Simulation summary

Task: estimate the DSH result for trigonal AlGa2P2As in P3m1 (+3.6% (0001) biaxial strain).
Answer: calculated band gap 1.7 eV

Task: estimate the vdW-DF-cx result for triclinic GaHg2CuTe2SeS in P1.
Answer: calculated band gap 0.0 eV